DFT results

ZrWC [P3m1, No. 156], on the lattice of TiWC; DFT (PBEsol); mean nearest-neighbor separation: 2.103 angstrom; ⟨d_NN⟩ (Zr site, 3-fold coordination): 2.176 angstrom
stishovite (SiO2) [P42/mnm], -3.6% uniaxial strain along [110], other dimensions held; DFT (PBEsol); mean nearest-neighbor separation: 1.752 angstrom; minimum distance from Si to its nearest neighbors: 1.741 angstrom; distance from silicon to the furthest atom in its first coordination sphere: 1.806 angstrom
rhombohedral perovskite LaAlO3, on the lattice of DyAlO3; DFT (PBE); mean nearest-neighbor separation: 1.998 angstrom; ⟨d_NN⟩ (La site, 3-fold coordination): 2.493 angstrom
Nb3WS4Se4, free-standing 2D crystal, +1% uniaxial strain in its plane, at right angles to a shortest lattice vector; DFT (LDA); mean nearest-neighbor separation: 2.454 angstrom; geometric thickness (center to center of the outermost atoms): 3.324 angstrom; minimum distance from S to its nearest neighbors: 2.398 angstrom; distance from sulfur to the furthest atom in its first coordination sphere: 2.450 angstrom; in-plane strain perpendicular to the loading direction: -0.286 %